compound; symmetry; system; method; result
Hf7TiC2N2; Pmm2; -; r2SCAN+SOC; density of states within about 0.4 eV of the Fermi level 0.452 states/eV per atom
SrCoGe2; R-3m; neutral Ge vacancy (V_Ge), 32-atom supercell; DFT (r2SCAN); "density of states within about 0.4 eV of the Fermi level 0.529 states/eV per atom; spin polarisation near the Fermi level -39.78 %; largest spin moment on one atom 1.183 μB"
Ru5PdGa6; C2/m; Zn substitutional on Ga (Zn_Ga) (next to 6 Ga, 1 Pd and 7 Ru), substitution level 1/12; DFT (r2SCAN); density of states within about 0.4 eV of the Fermi level 0.653 states/eV per atom
Ta2CoAl3; R-3m; neutral Co vacancy (V_Co), 24-atom supercell; N12; density of states within about 0.4 eV of the Fermi level 0.787 states/eV per atom